Computed values

Gd₂PdSi₃ (P6/mmm); r²SCAN; CIELAB lightness 75; CIELAB a* -1; CIELAB b* 2; C* 3
HfV2 (I4122); r²SCAN; mean ε2 over 800–2500 nm (interband only, no Drude term) 47
Ba₂TmMoO₆ (I4/mmm); r2SCAN+U; effective mass of electrons 0.90 m₀
Ba₃Ag₂Sn₇ (Cmmm); r²SCAN; CIELAB lightness 80; CIELAB a* 0.00; CIELAB b* 4; C* 4
BaHo₂O₄ (Pnma); r2SCAN shifted to the HSE06 gap; index of refraction along a at a wavelength of 589 nm 1.97; refractive index n along [010] at λ = 589 nm 2.00; real part of the refractive index for E ∥ c at 589 nm 1.98
Ba₃SrCo₄O₁₂ (Pmm2); r2SCAN+U; valence-band separation Ev1 − Ev2 within the VBM spin channel 0.05 eV
C₇H₆AgF₃N₄O₃S (P2₁); r2SCAN+rVV10; average Bader volume of Ag 23.3 Å^3; average Bader volume of C 8.7 Å^3; average Bader volume of O 18.4 Å^3; average Bader volume of N 12.3 Å^3; average Bader volume of H 4.7 Å^3; average Bader volume of S 4.7 Å^3
Mn₂Rh₉Cu (P4/mmm); r²SCAN; mean net atomic charge of Mn from Bader analysis 0.92 e; mean net atomic charge of Rh from Bader analysis -0.23 e; mean net atomic charge of Cu from Bader analysis 0.27 e
C₁₂H₂₅Cl₃CuN₄ (R3); r2SCAN+rVV10; energy above the hull (EAH) 179 meV per atom; energy of cohesion 4.17 eV/atom; ρ 1.72 g cm⁻³
angelellite (Fe4O3(AsO4)2) (P-1); r2SCAN+U; energy above the hull (EAH) 0.0 meV per atom; ρ 4.77 g cm⁻³; vs expt.: density = 4.87 g/cm³ (angelellite)
LaRhCuAl₅ (Imm2); r²SCAN; imaginary part of the interband dielectric function at 0.5 eV 48; imaginary part of the interband dielectric function at 0.75 eV 44; imaginary part of the interband dielectric function at 1 eV 37; imaginary part of the interband dielectric function at 1.25 eV 23; imaginary part of the interband dielectric function at 1.5 eV 24; imaginary part of the interband dielectric function at 2 eV 24
La2Zn5Al (Cmcm); r²SCAN; volume-specific absorption cross-section σ_abs/V of a small sphere in H₂O (400–700 nm) 16 μm²/μm³; volume-specific absorption cross-section σ_abs/V of a small sphere in H₂O (700–1350 nm) 5.3 μm²/μm³
AgIO4 (I41/a); r²SCAN; average Bader volume of Ag 17.5 Å^3; average Bader volume of I 11.5 Å^3; average Bader volume of O 14.1 Å^3
Ti₅GeSi₂ (I4/mcm); r²SCAN; mean atomic volume 15.6 Å^3/atom
GdNiAl (P6̄2m); r²SCAN; B0 94 GPa
Lu2PtSi (Amm2); r²SCAN; ħω_p (intraband, unscreened) 3.29 eV; smallest principal value of unscreened ħω_p 2.14 eV; lowest-energy plasmon 15.51 eV; opaque-surface solar absorptance α_sol 45 %; daylight transmission at 10 nm thickness 25 %; energy width ΔE of the hyperbolic window 0.00 eV
FeNb₃S₆ (P6₃22); r²SCAN; imaginary part of the interband dielectric function at 3 eV 12; imaginary part of the interband dielectric function at 5 eV 11
LaCuO₃ (Ama2); r²SCAN; hole eff. mass (a direction) 3.7 m₀; hole effective mass along [010] 6.6 m₀; mh* along c 11 m₀
Tm₂Ni₂In (Cmmm); r²SCAN; Tm 5d PDOS at EF (states/eV/Tm atom) 0.44; Ni 3d PDOS at EF (states/eV/Ni atom) 0.38; In 5s PDOS at EF (states/eV/In atom) 0.037; In 5p PDOS at EF (states/eV/In atom) 0.42
Ti₂Te₃ (P3̄1c); r2SCAN+rVV10; theoretical electronic band gap Eg with SOC included 0.00 eV
SrAg₂Te₂ (C2/c); r2SCAN+rVV10 shifted to the HSE06 gap; theoretical onset–gap separation (E_onset − E_gap) 0.39 eV; energy at which direct absorption first reaches 10 per micrometre 2.64 eV; optical absorption coefficient for vertical transitions at a wavelength of 589 nm 0.74 per μm; ideal solar conversion efficiency of a 0.5 micron thick PV cell without phonon-assisted absorption 16.8 %
GaSnTe (R3̄m); r2SCAN+rVV10; density of states at the Fermi level with spin-orbit coupling 0.07 per eV per atom
AgSbF₇ (Pnma); HSE06; largest absolute integrated magnetization in any Ag atomic sphere 0.59 Bohr magnetons
Ti₅Bi (P6̄2m); r²SCAN; imaginary part of the interband dielectric function at 3 eV 17; imaginary part of the interband dielectric function at 5 eV 8.3
Ba₂In₂Sn₇ (C2/m); r²SCAN; smallest tin–tin separation d_min 2.84 angstrom; minimum indium–tin bond distance d_min 3.13 angstrom; minimum barium–tin bond distance d_min 3.51 angstrom
Rb2UI4F2 (C2/m); r2SCAN+U shifted to the HSE06 gap; long-wavelength refractive index 1.76; high-frequency relative permittivity 3.10; index of refraction n for 589 nm light 1.80; optical anisotropy Δn in the long-wavelength limit 0.127; birefringence at 589 nm 0.149; Vd 27
Zn₂SiO₄-I; r2SCAN shifted to the HSE06 gap; energy at which direct absorption first reaches 1 per micrometre 5.17 eV; theoretical onset–gap separation (E_onset − E_gap) 0.33 eV; energy at which direct absorption first reaches 10 per micrometre 6.05 eV; optical absorption coefficient for vertical transitions at a wavelength of 589 nm 0.00 per μm; ideal solar conversion efficiency of a 0.5 micron thick PV cell without phonon-assisted absorption 0.0 %
Ag3MnSc3S8 (R-3m); r²SCAN; effective mass of conduction electrons within the a–b plane 0.73 m₀; electron effective mass me* along the c direction 4.5 m₀
Ag₃Au₂Zn₈ (R3̄m); r²SCAN; imaginary part of the interband dielectric function at 0.5 eV 84; imaginary part of the interband dielectric function at 0.75 eV 51; imaginary part of the interband dielectric function at 1 eV 39; imaginary part of the interband dielectric function at 1.25 eV 33; imaginary part of the interband dielectric function at 1.5 eV 39; imaginary part of the interband dielectric function at 2 eV 24
CoPd₂Sn₄ (R3̄m); r²SCAN; density of states at the Fermi level with spin-orbit coupling 0.42 per eV per atom
NiInSn₃ (C2/m); r²SCAN; DOS at EF 0.32 per eV per atom
NaLiCdTe₂ (P3m1); r2SCAN+rVV10; energy separation ΔE to the next valence band 0.00 eV